First-principles data

Q: What does PBE0-D3(BJ)//ωB97X-D3(BJ) give for the gas-phase dissociation ZrCl2(OEt) → ZrCl2 + OEt (remark: not checked against measurements; a structure keeps a stray imaginary mode)?
A: The bond dissociation energy at 0 K is 5.08 eV.

Task: estimate the r²SCAN+rVV10 result for HF adsorbed on Si0.5Ge0.5(100)-(2×1), with one H on each dimer atom (coverage 0.82 per nm², intact) (remark: one random arrangement of the alloy).
Answer: shortest nonbonded distance from adsorbate H to surface H 1.76 Å and largest change in F-H bond length on adsorption 0.012 Å

Task: estimate the PBEsol + Boltzmann transport with a constant mean free path result for MgZn2-type Li2Ca (cell and coordinates from the r²SCAN meta-GGA) (remark: not checked against measurements).
Answer: transverse orbital magnetoresistance Δρ/ρ (averaged over three axes, with field times mean free path at 100 T nm) 7.4 %, transverse orbital magnetoresistance Δρ/ρ (averaged over three axes, with field times mean free path at 1000 T nm) 110 %, longitudinal orbital magnetoresistance Δρ/ρ (averaged over three axes, with field times mean free path at 100 T nm) 3.7 % and longitudinal orbital magnetoresistance Δρ/ρ (averaged over three axes, with field times mean free path at 1000 T nm) 40 %

Task: estimate the DFT-r2SCAN result for cation-codoped polar orthorhombic HfO2 containing Si (3.12% of cation sites) and Ti (3.12% of cation sites) (0 GPa, Hf30SiTiO64 quasirandom supercell, single configuration) (remark: not checked against measurements).
Answer: mean optical permittivity 4.72

Q: What does PBE0-D3(BJ)/SMD//B3LYP-D4 give for Si-Ge bond oxidation in an aqueous medium with H2O2 as the oxidizing agent (SiGe represented by a Si(GeH3)2(OH)-GeH3 cluster) (3 extra explicit H2O, [etchant] = 1 M, multistep oxidation pathway) (remark: this method missed its lab check; ωB97M-V's barriers for Ge and SiGe are far above those from measured etch rates)?
A: The Gibbs energy barrier at 25 °C (largest rise from the reactants or any minimum reached first) is 80.4 kJ/mol and the log10 of the Eyring rate per bond in s⁻¹ (25 °C, 1 mol/L of etchant) is -1.3.

Q: What does r²SCAN+rVV10 give for a free-standing (011) slab of polar orthorhombic (Pca21) ZrO2 with 8 cation layers (c as the polar axis, uptake of 2 H2O per surface plus transfer of 1 H⁺ from the positive to the negative surface, cell area 38 Å²) (remark: not checked against measurements)?
A: The surface energy (mean of both faces, relative to the crystal and free H2O at 0 K) is 0.39 J/m2, the energy relative to the bulk monoclinic (P21/c) phase and free H2O at 0 K is 149.4 meV per cation and the energy of the crystal that it was cut from relative to the bulk monoclinic (P21/c) phase is 34.8 meV per cation.

Q: What does LAK + Boltzmann transport give for Al-terminated CsCl-type RuAl(100) with one adsorbed C atom per cell (142 Å² surface cell) (remark: the same calculation in r2SCAN missed its lab check on pure metals; a wider cell would probably scatter more)?
A: The diffuseness 1 - p of electron scattering (share of drift momentum lost, 0 if specular) is 0.237, the added resistivity times thickness per surface of a thick film is 1.95 μΩ cm nm, the diffuse-scattering cross-section per defect is 31.7 Å² and the rise in resistivity times thickness over the clean surface's, scaled to one defect per nm² is 2.61 μΩ cm nm.

Q: What does LAK on r²SCAN geometries give for an O atom (bonded to 4 In; 3.93 Å from the defect) at an O vacancy holding two H (charge +2; as one H on metal and a hydroxyl; the missing O was bonded to 4 In; nearest metals In at 2.0 Å, In at 2.3 Å, In at 2.4 Å, In at 3.0 Å and In at 3.7 Å) in In2O3 in the amorphous phase (remark: such values missed their lab check; a learned potential made the glass)?
A: The quadrupole coupling C_Q of ¹⁷O is 2.61 MHz.